Crystal, Symmetry, System, measured, Functional, Remark, Calculated band gap Eg [eV]
Rb2AgCuCl6, I4/mmm, -, -, HSEsol, -, 0.38
KNbCl6, "P-4n2, no. 118", -, -, HSE06 hybrid DFT, -, 3.27
PrPt4B, "P6/mmm, no. 191", -, -, r2SCAN meta-GGA, 4f levels left out, 0.00
spinel Mg2GeO4, -, -, "Mg2GeO4 (spinel, Fd-3m): optical gap = 5.1 eV (film, spectroscopic ellipsometry)", HSE06 hybrid DFT, -, 5.19
NaAlSe2, "I-4, no. 82", ISPIN = 1, -, r²SCAN+rVV10, -, 2.30
MnFeCoSi, F-43m, -, -, HSE06 hybrid DFT, -, 0.00
BiNbO4, I41/a, -, BiNbO4 (phase not stated): band gap = 3.5 eV, evGW0, -, 4.35
LaTiTaO6, "Cc, no. 9", -, -, HSE06 hybrid DFT, -, 5.31
SiO2, I-43m, -, "SiO2 (amorphous, fused silica): band gap = 9.0 eV (298 K)", evGW0, -, 9.91
BaIr2As2, "P3221, no. 154", -, -, HSE06 hybrid DFT, -, 0.34
K2Na2O(O2), P-6m2, -, -, HSE06 hybrid DFT, -, 3.47
MnCrO4, "Cmcm, no. 63", -, -, HSE06 hybrid DFT, -, 1.23